Simulation summary

- hydroxylated monoclinic ZrO2(-111), with 4.5 bridging OH per nm², surface O atom (bonded to Zr, and to Ga of the adsorbate; accepting an H bond from O; 0.3 Å above the adsorbate-free surface's top heavy atom) beside the adsorbed product of the step O-H* + GaMe3 → O-GaMe2* + CH4, coverage 0.75 per nm²: r2SCAN+rVV10 (remark: the product may have lower forms) d(O–Zr) 1.95 Å, O(surface)-Ga(adsorbate) bond distance 1.86 Å, hydrogen-bond distance to the H of the donor O–H group 2.13 Å